Calculated properties

hydroxylated monoclinic HfO2 (-111) facet with 2.3 terminal OH and 2.3 μ-OH groups per nm², C atom (in C8H19HfO3; bonded to 3 H and C; one of 6 alike) of the adsorbed product of the step O-Hf(OtBu)3* + H2O → O-Hf(OH)(OtBu)2* + tBuOH (earlier: Hf(OtBu)4 binds at O-H and loses OtBu as tBuOH), at a coverage of 0.76/nm² / PBEsol ΔSCF on r2SCAN+rVV10 geometries (remark: its lab check passed, but had no case like this; the product may have lower forms) / BE(C 1s) relative to E_vac of the surface prior to adsorption (single-line experimental calibration): 290.31 eV